Calculated properties

* oxygen interstitial (O_i) in amorphous In-Zn oxide with In:Zn = 5:1, defect of charge -1, oxygen–indium bonds 2.05, 2.12 and 2.23 Å long: r2SCAN (remark: a learned potential made the glass; a lower form of another sort isn't counted) net charge on that O (Bader partitioning) -1.10 e